LAK with a full core hole on r2SCAN geometries run on amorphous 3:1:1 indium-gallium-zinc oxide, O atom (neighbours Ga at 1.88 Å (which has 4 O), In at 2.17 Å (6 O), In at 2.24 Å (6 O), In at 2.38 Å (5 O)), non-defective cell, melt-quench realization 1, spectrum broadened by 1 eV, photon energies calibrated using the experimental ZnO peak (remark: not checked against measurements; a learned potential made the glass) finished: O K-edge σ_abs at peak 1 of 3 = 1.48 Mb, σ_abs at O K-edge peak 2 of 3 = 0.64 Mb, O K-edge absorption cross section at the 3rd of 3 peaks = 0.59 Mb
rev-vdW-DF2 run on reaction chd* → cyclo[CH2CHCHCHCHCH]* + H* on Al-terminated RuAl(100), chd: 1,3-cyclohexadiene (remark: this method missed its lab check; the program warned about an electronic state) finished: barrier height from the adsorbed reactant to the transition state = 1.09 eV, transition-state energy relative to the gas-phase reactant = -0.66 eV
ωB97X-D3(BJ) run on transition state of the gas-phase protolysis Pt(MeCp)(CH3)3 + N2H4 → Pt(NH2NH)(CH3)3 + MeCpH, singlet path; MeCpH: 1-methylcyclopentadiene finished: imaginary-mode wavenumber (magnitude) = 326 cm-1, carbon–nitrogen interatomic distance for the additional bond joining the reactants = 4.17 angstrom, C-N MBO (additional reactant–reactant bond) = 0.14, Hirshfeld group charge Q of the atoms originating from the first reactant = 0.16 e
optB88-vdW//rev-vdW-DF2 run on fragmentation of Ta(CH3C(CH2)CH3)F4 into TaF4 and CH3C(CH2)CH3 (all adsorbed) on the aluminum-terminated (110) facet of Al3Ta (remark: the same calculation in rev-vdW-DF2 missed its lab check; the barrier may be too low, as DFT didn't follow the whole path) finished: barrier height from the adsorbed reactant to the transition state = 0.82 eV
r2SCAN ΔSCF on r2SCAN+rVV10 geometries run on pristine GaN(10-10), surface Ga atom (bonded to 3 N, and to C of the adsorbate; 0.2 Å above the adsorbate-free surface's top heavy atom) beside reacted SiMe3(NMe2) (split into C4H12NSi (on Ga and N) and CH3 (on Ga)), areal coverage of 1.01 per square nanometer (remark: its lab check passed, but had no case like this; other products may be lower) finished: Ga 2p3/2 relative binding energy (substrate line set to zero) = 0.38 eV, Ga 2p3/2 XPS shift due to initial-state effects, measured from the substrate's own peak = 0.25 eV, Ga 2p3/2 XPS shift due to final-state effects, measured from the substrate's own peak = 0.13 eV
LDA on r2SCAN+rVV10 geometries run on substrate-free alpha-Al2O3 film (R-3c corundum) with (10-10) orientation and 4 layers of cations, Miller indices referred to a 4.8 × 4.8 × 13.0 Å cell, clean surface (remark: not checked against measurements; the film left that phase as it relaxed, and what it became depends on the search) finished: slab energy in excess of the bulk crystal divided by the total area of both surfaces = 2.013 J m⁻², energy relative to the bulk α (corundum, R-3c) phase = 967.1 meV per cation, absolute difference in E_vac between the top and bottom surfaces = 0.00 eV
CCSD(T)//ωB97X-D3(BJ) run on gas-phase dissociative ionization e⁻ + Nb(NEt2) → Nb⁺ + NEt2 + 2 e⁻ (remark: not checked against measurements; an atom's spin-orbit lowering may be too small) finished: thermochemical reaction threshold ΔE(0 K) = 10.31 eV
r2SCAN with spin–orbit coupling run on ZrMoGe [Pnma, no. 62], r²SCAN geometry, b < a < c setting finished: Sharvin conductance per unit area through the (001) plane = 0.335 ×10¹⁵ S/m², Sharvin conductance per unit area through the (100) plane = 0.366 ×10¹⁵ S/m², Sharvin conductance per unit area through the (010) plane = 0.278 ×10¹⁵ S/m², Sharvin conductance per unit area through the (110) plane = 0.293 ×10¹⁵ S/m², Sharvin conductance per unit area through the (101) plane = 0.348 ×10¹⁵ S/m², Sharvin conductance per unit area through the (011) plane = 0.282 ×10¹⁵ S/m²
rev-vdW-DF2 with HSE06 band edges run on cristobalite-like GeSe2 [I-42d, no. 122], Br_{Se} center, μ_i = μ_i(pure element) for every species (remark: not checked against measurements) finished: formation energy with the Fermi level at midgap = 0.38 eV, most stable charge state with the Fermi level at midgap = 1 e
optB88-vdW//r2SCAN+rVV10 run on Si(100)-(2×1), with one H on each dimer atom, reaction Ru(dmbd)(CO)3 → Ru(dmbd)(CO)2* + CO (Ru(dmbd)(CO)3 = tricarbonyl(2,3-dimethylbutadiene)ruthenium), 1.18 nm² cell (remark: not checked against measurements) finished: ΔE, separated reactants → adsorbed products = 0.15 eV, overall reaction energy, separated reactants to separated products = 0.39 eV, byproduct desorption energy, E_des = 0.24 eV
rev-vdW-DF2 run on solid Y(iPr-guan)3, molecular solid crystallizing in P-1, primitive cell containing 2 formula units (remark: this method missed its lab check on differences between like compounds; melting and decomposition are ignored; this method overstates metal-organics' vapor pressures, on average over tenfold; this functional's sublimation energies depend on the pseudopotentials) finished: common logarithm of the equilibrium vapor pressure in Pa at 25 °C = -7.3, common logarithm of the equilibrium vapor pressure in Pa at 150 °C = 0.3, common logarithm of the equilibrium vapor pressure in Pa at 200 °C = 2.2, common logarithm of the equilibrium vapor pressure in Pa at 250 °C = 3.8, temperature giving 1 Torr saturation vapor pressure over the solid = 470 K
r2SCAN run on amorphous 1:1:4 indium-gallium-zinc oxide, Zn atom (bonded to 4 O; 2.53 Å from the defect) at interstitial H (charge -1; as a hydroxyl; nearest metals Zn at 2.5 Å, Zn at 2.5 Å, Zn at 2.5 Å, Zn at 2.6 Å and Zn at 3.1 Å) (remark: not checked against measurements; a learned potential made the glass; metals trap two of the electrons, and in HSE06 such forms are almost never as stable as charge +1; without the cell's charged background, about 0.2 eV higher per unit of positive charge; with the core hole its sign may differ) finished: initial-state Zn 1s core-level shift (CLS) from the mean Zn binding energy in the defect-free film = 0.18 eV, initial-state chemical shift of the Zn 1s XPS binding energy from the same atom's defect-free value = 0.46 eV
r2SCAN + Boltzmann transport run on C54 TiSi2(001) with 3.8 Cl atoms per nm², deposited at random and annealed, mean of 2 samples, 157 Å² surface cell, with a the shortest axis and c the longest (remark: this method missed its lab check on pure metals; the bare face reconstructs in this cell; the samples are probably one ordered structure) finished: fraction of drift momentum lost in surface scattering, 1 - p (0 if specular) = 0.328, dρ/d(1/t) per surface in the thick-film limit, averaged over transport directions = 5.39 μΩ cm nm, (ρ − ρ_bulk)·d per surface of a thick film, current parallel to [100] = 5.03 μΩ cm nm, (ρ − ρ_bulk)·d per surface of a thick film, current parallel to [010] = 5.76 μΩ cm nm
LDA run on rutile TiO2 with 1 Zr for Ti in 8 formula units, (110) film clamped to the lattice of RuO2, space group C2, the ideal rutile cell's axes a ≤ b, single domain at 0 K and fixed strain (remark: the same calculation in r2SCAN+rVV10 missed its lab check; functionals give different space groups; for one orientation of the dopants; the cell is polar, so this may be a frozen ferroelectric's response; undoped rutile TiO2 comes out much too soft) finished: mean static relative permittivity = 315, out-of-plane ε(0) = 179, static dielectric constant along a = 197, static permittivity in the b direction = 197, static relative permittivity along the c axis = 550
r2SCAN-D4//ωB97X-D3(BJ) run on vapor-phase elimination of atomic Cl from AuCl2 to give AuCl (remark: not checked against measurements) finished: ΔE_diss(0 K) = 3.02 eV
PBEsol on r2SCAN+rVV10 geometries run on Pca2_1 ZrO2 (101) slab in vacuum (10 cation layers), polar axis ∥ c, adsorbate-free, P+ and P− faces refer to the as-cut slab (remark: not checked against measurements; the film left that phase as it relaxed, and what it became depends on the search) finished: slab energy in excess of the bulk crystal divided by the total area of both surfaces = 1.546 J m⁻², total energy relative to the bulk m-phase (P21/c) = 410.1 meV per cation, E_vac(P+ face) − E_vac(P− face) = -0.01 eV
optB88-vdW//rev-vdW-DF2 run on adsorbed SiF2N(CH3)2 on Si-terminated CoSi2(111) (remark: the same calculation in rev-vdW-DF2 missed its lab check) finished: formation energy relative to CH4(g), NH3(g), SiH4(g), HF(g) and H2(g) = -2.84 eV
LAK on r2SCAN geometries run on amorphous GaZnO_x (Ga/Zn = 1/5), H atom (neighbours Zn at 1.66 Å (which has 3 O), Zn at 1.72 Å (3 O); nearest O at 2.69 and 2.71 Å) at an O vacancy holding one H (charge 0; as H on metal; the missing O was bonded to 5 Zn; nearest metals Zn at 2.0 Å, Zn at 2.2 Å, Zn at 2.2 Å, Zn at 2.4 Å and Zn at 2.4 Å) (remark: a learned potential made the glass; it may ionize in a larger cell; this form is never the stable one in HSE06) finished: site-projected s spin magnetisation (PAW sphere) = 0.012 electrons
DD-PBE0 on HSE06 geometries run on α-quartz SiO2, C_{O}–B_{Si} pair, charge 0, spin 1/2, about C1 symmetry, nucleus: O with 1 B at 1.36 Å and 1 Si at 1.62 Å, 2.55 Å from the atom with the most spin finished: isotropic hyperfine parameter a for ¹⁷O = -9.21 MHz, anisotropic part b of the ¹⁷O hyperfine interaction (A∥ = a_iso + 2b) = -3.30 MHz, quadrupolar coupling constant χ of oxygen-17 = -5.44 MHz, local spin population from Voronoi analysis = 0.018 electrons
PBE0-D3(BJ)//ωB97X-D3(BJ) run on the gas-phase dissociative electron attachment e⁻ + LaI2(OH) → LaI2 + OH⁻ (remark: not checked against measurements) finished: thermochemical reaction threshold ΔE(0 K) = 3.79 eV
r2SCAN + Boltzmann transport with a constant mean free path run on La2BiN [P4/nmm, no. 129], at the r2SCAN equilibrium geometry (remark: this method missed its lab check; without dispersion, so weakly bound layers or chains may lie too far apart; its Fermi surface is small, so slight doping could change this greatly; it has a gap, or nearly one, in some functional, so may be no metal; the bands' parts of the mean Hall coefficient nearly cancel, so unequal scattering could change even its sign) finished: ordinary R_H at 295 K (H ∥ a, low-field limit, negative if electron-like) = 309 ×10⁻¹⁰ m³/C, 295 K low-field ordinary Hall coefficient (B along c, electrons negative, holes positive) = -948 ×10⁻¹⁰ m³/C, directionally averaged low-field Hall coefficient R_0 at T = 295 K = -110 ×10⁻¹⁰ m³/C
ωB97X-D3(BJ) run on the gas-phase reaction HN(CH3)2 + cyclo[OSiH2OSiH2OSiH2] → CH3N(CH3)SiH2OSiH2OSiH2OH, second reactant: a molecular model of a siloxane ring of three Si; surface modeled: silica finished: partial charge on the reaction-site silicon of the product (Hirshfeld) = 0.45 e
r2SCAN+rVV10 run on SrHfO3 perovskite, +2% biaxial strain in the (110) film plane, Pnma symmetry (remark: not checked against measurements) finished: effective number of nearest neighbors around Hf = 6, largest hafnium shift from the ideal position = 0.00 angstrom, largest oxygen shift from the ideal position = 0.42 angstrom
r2SCAN run on HfSiO4 [I41/amd], vacancy of Si, net spin 2 μB at charge 0 and 1 μB at charge -1 (remark: the same atoms are lower as another defect; such values missed their lab check) finished: Franck–Condon relaxation energy in charge state 0 after a vertical transition from charge state -1 = 1.11 eV, Huang-Rhys parameter for charge state 0, from the relaxed geometry of charge state -1 = 31, effective phonon energy at charge 0, 0/-1 configuration coordinate = 29 meV, Franck–Condon relaxation energy in charge state -1 after a vertical transition from charge state 0 = 1.52 eV, Huang-Rhys parameter for charge state -1, from the relaxed geometry of charge state 0 = 43, effective phonon energy at charge -1, 0/-1 configuration coordinate = 30 meV